[r²SCAN+rVV10] rearranged form of amorphous InGaZnO4 with OH, after replacing 1.7 OH per nm² by Cl, reaction OH(surface) + 1/2 Cl2(g) → Cl(surface) + 1/2 O2(g) + 1/2 H2(g), 1.16 nm² cell (remark: not checked against measurements; one patch of a glass that a learned potential made): mean reaction energy (from zero up to this coverage) = 0.73 eV